First-principles data

formula & symmetry & case & theory & computed electronic gap between occupied and empty levels [eV] \\
\hline
Ni3Pb2S2 & R-3m & neutral S vacancy, 28-atom cell & DFT-PBEsol & 0.000 \\
CaLaAuSn & F$\bar{4}$3m, #216 & neutral Au-on-Ca antisite, periodic cell with 32 atoms & hybrid DFT (HSE06) & 0.000 \\